Computed values

Task: estimate the ωB97M-V//r²SCAN+rVV10 result for the reaction Hf(NMe2)4 → HfC8H24N4(H)* (in which the surface's O-H bond parts, with what it took from the surface in brackets; Hf(NMe2)4 = tetrakis(dimethylamido)hafnium) on aminated monoclinic HfO2(001), with 3.8 bridging NH2 and 3.8 bridging OH per nm² (1.06 nm² cell) (remark: not checked against measurements; the slab has a lower form).
Answer: energy of the adsorbed products relative to the separated reactants, with surface annealing -2.34 eV

Task: estimate the r²SCAN+rVV10 result for the reaction LaCp3 → C15H14La* + H* (by C-H scission, on the surface's metal atoms; LaCp3 = tris(cyclopentadienyl)lanthanum) at a full inhibitor layer of aniline (bound by aniline → C6H6N* + ½ H2; 4.5 per nm²), less one molecule per cell, on TiN (100), bare (1.78 nm² surface unit cell) (remark: not checked against measurements; other bonds change too).
Answer: final-state energy with products adsorbed, relative to reactants at infinite separation 0.00 eV

Task: estimate the ωB97M-V//r²SCAN+rVV10 result for the reaction OH* + PhPO3H2 → C6H6O3P* + H2O (PhPO3H2 = phenylphosphonic acid) on methyl-functionalized amorphous SiO$_2$ (model of SiOCH) with 2.8 Si-CH$_3$/nm² and 1.4 OH/nm² (1.45 nm² surface unit cell) (remark: not checked against measurements; one patch of a glass that a learned potential made; the slab may have a lower form).
Answer: final-state energy with products adsorbed, relative to reactants at infinite separation -0.86 eV, ΔE$_{rxn}$ (separated reactants → separated products) -0.39 eV, ΔE, separated reactants → separated products, annealed surface -0.60 eV and desorption energy of the gaseous by-product 0.47 eV

Task: estimate the optB88-vdW//r²SCAN+rVV10 result for the reaction [C6H6N]* + Hf(MeCp)2Me(OMe) → Me* + [C6H6N]Hf(MeCp)2(OMe)* (Hf(MeCp)2Me(OMe) = methoxo(methyl)bis(methylcyclopentadienyl)hafnium) at a full inhibitor layer of aniline (bound by aniline → C6H6N* + ½ H2; 2.7 per nm²) on clean tungsten (110) surface (1.48 nm² surface unit cell) (remark: not checked against measurements).
Answer: final-state energy with products adsorbed, relative to reactants at infinite separation -1.11 eV

Task: estimate the ωB97M-V//r²SCAN+rVV10 result for the reaction O-H* + MoO2Cl2 → O-MoO2Cl* + HCl at a full inhibitor layer of acetic acid (bound by AcOH + OH* → C2H3O2* + H2O; 4.1 per nm²), less one molecule per cell, on amorphous MoO$_3$, OH coverage 4.1 nm⁻² (native MoOx model) (1.46 nm² surface unit cell) (remark: not checked against measurements; a structure isn't fully relaxed; one patch of a glass that a learned potential made; the reference layer relaxed to a lower form).
Answer: ΔE$_{rxn}$ (separated reactants → separated products) -0.19 eV

Q: What does optB88-vdW//r²SCAN+rVV10 give for the reaction Mo(CO)2(NO)* + H2 → MoH(CO)2(NO)* + H* (with that H on an atom that held the fragment) on amorphous WO3 with 4.1 OH per nm² (a model of tungsten's native oxide), carrying the product of O-H* + Mo(MeCp)(CO)2(NO) → O-Mo(CO)2(NO)* + MeCpH (1.46 nm² surface unit cell) (remark: not checked against measurements; one patch of a glass that a learned potential made; the path was followed in a higher electronic state; the precursor's own reaction is doubtful)?
A: The final-state energy with products adsorbed, relative to reactants at infinite separation is 0.97 eV.

Task: estimate the r²SCAN+rVV10 result for the reaction [C8H17S]* + RuO4 → [C8H17S]ORuO3* at a full inhibitor layer of 1-octanethiol (bound by OctSH → C8H17S* + ½ H2; 5.7 per nm²) on bare Ru(0001) (1.57 nm² cell) (remark: not checked against measurements; other bonds change too).
Answer: final-state energy with products adsorbed, relative to reactants at infinite separation -2.82 eV

Q: What does rev-vdW-DF2//r²SCAN+rVV10 give for the reaction [C6H5FN]* + HfCl4 → Cl* + [C6H5FN]HfCl3 at a full inhibitor layer of FC6H4NH2 (bound by FC6H4NH2 → C6H5NF* + ½ H2; 5.4 per nm²) on clean copper (111) surface (1.48 nm² surface unit cell) (remark: not checked against measurements; a surface atom is drawn up, over an unknown barrier)?
A: The ΔE$_{rxn}$ (separated reactants → separated products) is 1.78 eV.

Q: What does optB88-vdW//r²SCAN+rVV10 give for the reaction N-H* + HfCl4 → N-HfCl3* + HCl on Si(100)-(2×1) with one Si–NH$_2$ and one Si–H per dimer and all Si–NH$_2$ sites along the same edge of the row (1.18 nm² surface unit cell) (remark: not checked against measurements; the adsorbed by-product has given its proton to another atom)?
A: The final-state energy with products adsorbed, relative to reactants at infinite separation is -0.77 eV and the desorption energy of the gaseous by-product is 1.14 eV.

Task: estimate the rev-vdW-DF2//r²SCAN+rVV10 result for the reaction MoO2Cl2 → MoOCl2* + O* on Co(0001) slab carrying a complete H adlayer in the fcc hollows (0.84 nm² surface unit cell) (remark: not checked against measurements).
Answer: final-state energy with products adsorbed, relative to reactants at infinite separation 2.17 eV

Task: estimate the optB88-vdW//r²SCAN+rVV10 result for the reaction F* + Hf(MeCp)2Me(OMe) → OMe* + Hf(MeCp)2MeF (Hf(MeCp)2Me(OMe) = methoxo(methyl)bis(methylcyclopentadienyl)hafnium) on amorphous Al$_2$O$_3$ with a surface F density of 7.2 nm⁻² (2.22 nm² surface unit cell) (remark: not checked against measurements; one patch of a glass that a learned potential made; the slab has a lower form).
Answer: final-state energy with products adsorbed, relative to reactants at infinite separation -1.43 eV, ΔE$_{rxn}$ (separated reactants → separated products) -0.06 eV and desorption energy of the gaseous by-product 1.37 eV

Task: estimate the optB88-vdW//r²SCAN+rVV10 result for the reaction Hf(OtBu)4 → Hf(OtBu)3* + OtBu* (opening one of the surface's Si-N bonds; Hf(OtBu)4 = tetrakis(tert-butoxo)hafnium) on amorphous Si3N4 with 4.3 F and 4.3 NH per nm² (1.16 nm² cell) (remark: not checked against measurements; its edge-sharing tetrahedra may be unusually reactive; one patch of a glass that a learned potential made; the slab has a lower form).
Answer: final-state energy with products adsorbed, relative to reactants at infinite separation -1.38 eV